Simulation summary

Compound	Symmetry	Case	Functional	Volume [Å^3/atom]
LaY$_{3}$Ge$_{2}$Mo$_{2}$O$_{16}$	C2	+3% equibiaxial strain in (010)	MACE-MPA-0 (machine-learned potential)	13.2